Simulation summary

Crystal & Symmetry & System & Method & Remark & Result \\
\hline
Ga-Zn-O in the amorphous phase (Ga:Zn at. ratio 1:5) & - & Zn atom (neighbours O at 2.00 and 2.08 Å; H at 1.72 Å; nearest metal Zn at 2.65 Å; 1.62 Å from the defect) at an O vacancy holding one H (charge -1; as H on metal; the missing O was bonded to 4 Zn; nearest metals Zn at 1.6 Å, Zn at 1.8 Å, Zn at 1.8 Å, Zn at 2.5 Å and Zn at 3.4 Å) & LAK ΔSCF on r²SCAN geometries & not checked against measurements; a learned potential made the glass; metals trap two of the electrons, and in HSE06 such forms are almost never as stable as charge +1; without the cell's charged background, about 0.2 eV higher per unit of positive charge & core-level Zn 2p binding-energy shift (relative to its element's mean in the defect-free film) 0.22 eV \\
a-InGaZnO (In:Ga:Zn = 1:3:6) & - & Zn atom (neighbours O at 2.01, 2.02 and 2.06 Å; H at 1.69 Å; nearest metal Zn at 2.88 Å; 1.69 Å from the defect) at an O vacancy holding one H (charge +1; as H on metal; the missing O was bonded to 1 Ga and 3 Zn; nearest metals Zn at 1.8 Å, Zn at 1.8 Å, Zn at 2.7 Å, Zn at 2.9 Å and Ga at 2.9 Å) & HSE06 ΔSCF on r²SCAN geometries & not checked against measurements; a learned potential made the glass; includes a lasting rearrangement of the glass; without the cell's charged background, about 0.2 eV higher per unit of positive charge & core-level Zn 2p binding-energy shift (relative to its element's mean in the defect-free film) 0.46 eV \\
zinc-blende ZnSe & No. 216 & selenium divacancy (Vac$_\text{Se}$–Vac$_\text{Se}$), charge +2, atom: Zn with 2 Zn at 2.57 to 3.28 Å and 2 Se at 2.58 to 2.75 Å, part of the defect & r²SCAN ΔSCF & such values missed their lab check, which had only other elements & core-level Zn 2p binding-energy shift (relative to the perfect crystal) 0.73 eV; initial-state part of the Zn 2p shift (relative to the perfect crystal) 0.68 eV; final-state (screening) part of the Zn 2p shift (relative to the perfect crystal) 0.05 eV \\
a-InGaZnO (In:Ga:Zn = 3:1:1) & - & Zn atom (neighbours O at 1.85, 1.86, 2.06 and 2.41 Å; nearest metal In at 2.87 Å; 2.63 Å from the defect) at an O vacancy (charge +2; the missing O was bonded to 2 In and 2 Zn; nearest metals Zn at 2.2 Å, In at 2.5 Å, Zn at 2.6 Å, In at 2.7 Å and Zn at 3.6 Å) & HSE06 ΔSCF on r²SCAN geometries & not checked against measurements; a learned potential made the glass; without the cell's charged background, about 0.2 eV higher per unit of positive charge & core-level Zn 2p binding-energy shift (relative to its element's mean in the defect-free film) 0.89 eV \\
all-amorphous Al$_{2}$O$_{3}$-on-InGaZn$_{4}$O$_{7}$ stack & - & Zn atom (bonded to 4 O at 1.92 to 2.02 Å; 4.3 Å from the defect's centre; 5.1 Å into the amorphous InGaZn4O7 from the interface) at N on O's site with added H (charge +3; spin moment 1 μB; 5.8 Å into the amorphous InGaZn4O7 from the interface) in a stack & HSE06 ΔSCF & atoms' shifts narrowly missed their lab check; one small model of the interface; the mean of any spin-split line; includes a wider rearrangement of the stack; atoms move off their sites & core-level Zn 2p binding-energy shift (relative to the same atom without the defect) 0.92 eV \\
a-InGaZnO (In:Ga:Zn = 1:2:1) & - & Zn atom (neighbours O at 1.94, 2.03 and 2.05 Å; H at 1.64 Å; nearest metal Ga at 3.15 Å; 1.64 Å from the defect) at interstitial H (charge -1; as H on metal; nearest metals Zn at 1.6 Å, Ga at 1.9 Å, Ga at 3.0 Å, Ga at 3.1 Å and Ga at 3.2 Å) & r²SCAN ΔSCF & not checked against measurements; a learned potential made the glass; usually not the lowest form at this charge; without the cell's charged background, about 0.2 eV higher per unit of positive charge & core-level Zn 2p binding-energy shift (relative to its element's mean in the defect-free film) -0.11 eV \\
a-InGaZnO (In:Ga:Zn = 2:1:3) & - & Zn atom (neighbours O at 1.97, 1.97, 1.98 and 2.11 Å; nearest metal Ga at 2.95 Å), quenched sample no. 3, free of defects & r²SCAN ΔSCF & not checked against measurements; a learned potential made the glass & core-level Zn 2p binding-energy shift (relative to its element's mean in the defect-free film) -0.03 eV \\
In-Zn-O in the amorphous phase (In:Zn at. ratio 1:1) & - & Zn atom (neighbours O at 1.91, 1.95 and 1.99 Å; H at 1.64 Å; nearest metal Zn at 2.62 Å; 1.64 Å from the defect) at interstitial H (charge -1; as H on metal; nearest metals Zn at 1.6 Å, Zn at 1.7 Å, In at 3.3 Å, Zn at 3.5 Å and In at 3.6 Å) & HSE06 ΔSCF on r²SCAN geometries & not checked against measurements; a learned potential made the glass; usually not the lowest form at this charge; without the cell's charged background, about 0.2 eV higher per unit of positive charge & core-level Zn 2p binding-energy shift (relative to its element's mean in the defect-free film) -0.45 eV \\
Ga-Zn-O in the amorphous phase (Ga:Zn at. ratio 2:1) & - & Zn atom (with a share of the trapped electrons; neighbours O at 1.90, 1.97 and 2.03 Å; nearest metal Ga at 2.46 Å; 1.51 Å from the defect) at an O vacancy (charge 0; the missing O was bonded to 2 Ga and 1 Zn; nearest metals Zn at 1.5 Å, Ga at 1.6 Å, Ga at 1.8 Å, Ga at 3.1 Å and Ga at 3.3 Å) & LAK ΔSCF on r²SCAN geometries & not checked against measurements; a learned potential made the glass & core-level Zn 2p binding-energy shift (relative to its element's mean in the defect-free film) -0.01 eV \\
a-InGaZnO (In:Ga:Zn = 5:1:3) & - & Zn atom (neighbours O at 1.92, 1.95 and 1.98 Å; H at 1.77 Å; nearest metal In at 2.98 Å; 1.76 Å from the defect) at an O vacancy holding one H (charge -1; as H on metal; the missing O was bonded to 4 In; nearest metals In at 1.7 Å, In at 1.8 Å, In at 2.2 Å, In at 2.4 Å and Zn at 3.2 Å) & HSE06 ΔSCF on r²SCAN geometries & not checked against measurements; a learned potential made the glass; it may ionize in a larger cell; metals trap two of the electrons, and in HSE06 such forms are almost never as stable as charge +1; without the cell's charged background, about 0.2 eV higher per unit of positive charge & core-level Zn 2p binding-energy shift (relative to its element's mean in the defect-free film) -0.21 eV \\
amorphous In-Zn oxide (In:Zn = 1:2) & - & Zn atom (neighbours O at 1.92, 2.01, 2.14 and 2.25 Å; H at 1.69 Å; nearest metal Zn at 2.80 Å; 1.69 Å from the defect) at an O vacancy holding one H (charge +1; as H on metal; the missing O was bonded to 1 In and 3 Zn; nearest metals Zn at 1.7 Å, Zn at 2.0 Å, Zn at 2.3 Å, In at 2.8 Å and In at 3.1 Å) & r²SCAN ΔSCF & not checked against measurements; a learned potential made the glass; includes a lasting rearrangement of the glass; without the cell's charged background, about 0.2 eV higher per unit of positive charge & core-level Zn 2p binding-energy shift (relative to its element's mean in the defect-free film) 0.12 eV \\
In-Zn-O in the amorphous phase (In:Zn at. ratio 2:1) & - & Zn atom (with a share of the trapped electrons; neighbours O at 2.01, 2.04 and 2.09 Å; nearest metal In at 2.84 Å; 1.75 Å from the defect) at an O vacancy holding one H (charge -1; as H on metal; the missing O was bonded to 2 In and 2 Zn; nearest metals Zn at 1.8 Å, In at 1.8 Å, Zn at 2.3 Å, In at 2.3 Å and Zn at 3.3 Å) & r²SCAN ΔSCF & not checked against measurements; a learned potential made the glass; the structure isn't a minimum in HSE06; it may ionize in a larger cell; metals trap two of the electrons, and in HSE06 such forms are almost never as stable as charge +1; without the cell's charged background, about 0.2 eV higher per unit of positive charge & core-level Zn 2p binding-energy shift (relative to its element's mean in the defect-free film) -0.15 eV \\
zinc-blende ZnS & No. 216 & sulfur divacancy (Vac$_\text{S}$–Vac$_\text{S}$), charge +2, atom: Zn with 3 S at 2.23 to 2.26 Å, 2.9 Å from the defect & HSE06 ΔSCF on r²SCAN geometries & such values missed their lab check, which had only other elements & core-level Zn 2p binding-energy shift (relative to the perfect crystal) 1.45 eV \\
In-Zn-O in the amorphous phase (In:Zn at. ratio 1:3) & - & Zn atom (with a share of the trapped electrons; neighbours O at 1.91, 2.03 and 2.17 Å; nearest metal Zn at 2.55 Å; 1.9 Å from the defect) at an O vacancy holding one H (charge -1; as H on metal; the missing O was bonded to 1 In and 3 Zn; nearest metals Zn at 1.9 Å, Zn at 2.1 Å, Zn at 2.1 Å, In at 2.2 Å and Zn at 3.1 Å) & r²SCAN ΔSCF & not checked against measurements; a learned potential made the glass; it may ionize in a larger cell; metals trap two of the electrons, and in HSE06 such forms are almost never as stable as charge +1; without the cell's charged background, about 0.2 eV higher per unit of positive charge & core-level Zn 2p binding-energy shift (relative to its element's mean in the defect-free film) -0.03 eV \\
a-InGaZnO (In:Ga:Zn = 10:1:1) & - & Zn atom (neighbours O at 1.96, 2.04, 2.08, 2.22 and 2.26 Å; nearest metal In at 2.99 Å; 1.74 Å from the defect) at an O vacancy (charge +2; the missing O was bonded to 2 In and 1 Zn; nearest metals Zn at 1.7 Å, In at 2.5 Å, In at 2.6 Å, In at 3.4 Å and In at 3.5 Å) & LAK ΔSCF on r²SCAN geometries & not checked against measurements; a learned potential made the glass; without the cell's charged background, about 0.2 eV higher per unit of positive charge & core-level Zn 2p binding-energy shift (relative to its element's mean in the defect-free film) 0.67 eV \\